{"compound": "EuBi₂O₄Cl", "space_group": "P4/mmm", "method": "r²SCAN", "maximum phonon frequency [cm^-1]": 575, "average phonon wavenumber [cm^-1]": 253, "Debye temperature θD from the average phonon frequency [K]": 484, "widest phononic band gap [cm^-1]": 33, "phonon zero-point energy EZP [meV atom⁻¹]": 47.0, "mass-specific isochoric heat capacity at 298 K [J g⁻¹ K⁻¹]": 0.256}
{"compound": "AgCuIn₂S₄", "space_group": "I-4", "method": "r²SCAN", "maximum phonon frequency [cm^-1]": 340, "highest zone-centre LO frequency [cm^-1]": 340, "average phonon wavenumber [cm^-1]": 180, "Debye temperature θD from the average phonon frequency [K]": 345, "widest phononic band gap [cm^-1]": 69, "phonon zero-point energy EZP [meV atom⁻¹]": 33.5}
{"compound": "HfS₂", "space_group": "P2₁/m", "method": "r²SCAN", "maximum phonon frequency [cm^-1]": 370, "highest zone-centre LO frequency [cm^-1]": 368, "average phonon wavenumber [cm^-1]": 217, "Debye temperature θD from the average phonon frequency [K]": 417, "widest phononic band gap [cm^-1]": 59, "phonon zero-point energy EZP [meV atom⁻¹]": 40.4}
{"compound": "LaPtGa", "space_group": "Pnma", "method": "r²SCAN", "maximum phonon frequency [cm^-1]": 184, "average phonon wavenumber [cm^-1]": 107, "Debye temperature θD from the average phonon frequency [K]": 205, "widest phononic band gap [cm^-1]": 6, "phonon zero-point energy EZP [meV atom⁻¹]": 19.9, "mass-specific isochoric heat capacity at 298 K [J g⁻¹ K⁻¹]": 0.181}
{"compound": "schafarzikite-type MnSb₂O₄", "method": "r2SCAN+U", "maximum phonon frequency [cm^-1]": 722, "average phonon wavenumber [cm^-1]": 302, "Debye temperature θD from the average phonon frequency [K]": 580, "widest phononic band gap [cm^-1]": 36, "phonon zero-point energy EZP [meV atom⁻¹]": 56.2, "mass-specific isochoric heat capacity at 298 K [J g⁻¹ K⁻¹]": 0.390}
{"compound": "beta-La2WO6", "space_group": "P212121", "method": "r²SCAN", "maximum phonon frequency [cm^-1]": 884, "highest zone-centre LO frequency [cm^-1]": 884, "average phonon wavenumber [cm^-1]": 327, "Debye temperature θD from the average phonon frequency [K]": 628, "widest phononic band gap [cm^-1]": 62, "phonon zero-point energy EZP [meV atom⁻¹]": 60.9}
{"compound": "Na4PbO4", "space_group": "P-1", "method": "r²SCAN", "maximum phonon frequency [cm^-1]": 612, "highest zone-centre LO frequency [cm^-1]": 612, "average phonon wavenumber [cm^-1]": 255, "Debye temperature θD from the average phonon frequency [K]": 490, "widest phononic band gap [cm^-1]": 128, "phonon zero-point energy EZP [meV atom⁻¹]": 47.5}
{"compound": "TmCuS₂", "space_group": "Pnma", "method": "r²SCAN", "maximum phonon frequency [cm^-1]": 374, "highest zone-centre LO frequency [cm^-1]": 374, "average phonon wavenumber [cm^-1]": 178, "Debye temperature θD from the average phonon frequency [K]": 341, "widest phononic band gap [cm^-1]": 45, "phonon zero-point energy EZP [meV atom⁻¹]": 33.1}
{"compound": "Er₅Sb₃", "space_group": "P6₃/mcm", "method": "r2SCAN+rVV10", "maximum phonon frequency [cm^-1]": 178, "average phonon wavenumber [cm^-1]": 107, "Debye temperature θD from the average phonon frequency [K]": 206, "widest phononic band gap [cm^-1]": 0, "phonon zero-point energy EZP [meV atom⁻¹]": 20.0, "mass-specific isochoric heat capacity at 298 K [J g⁻¹ K⁻¹]": 0.162}
{"compound": "Cu₂ZnSnSe₃S", "space_group": "Cm", "method": "r²SCAN", "remark": "may be too low, without LO-TO splitting", "maximum phonon frequency [cm^-1]": 314}
{"compound": "ordered Mg₀.₇₅Zn₀.₂₅O", "space_group": "Pm-3m", "method": "r²SCAN", "maximum phonon frequency [cm^-1]": 675, "highest zone-centre LO frequency [cm^-1]": 675, "average phonon wavenumber [cm^-1]": 366, "Debye temperature θD from the average phonon frequency [K]": 702, "widest phononic band gap [cm^-1]": 0, "phonon zero-point energy EZP [meV atom⁻¹]": 68.1}
{"compound": "Cu4SnP10", "space_group": "R3m", "method": "r²SCAN", "maximum phonon frequency [cm^-1]": 504, "average phonon wavenumber [cm^-1]": 267, "Debye temperature θD from the average phonon frequency [K]": 513, "widest phononic band gap [cm^-1]": 31, "phonon zero-point energy EZP [meV atom⁻¹]": 49.7, "mass-specific isochoric heat capacity at 298 K [J g⁻¹ K⁻¹]": 0.465}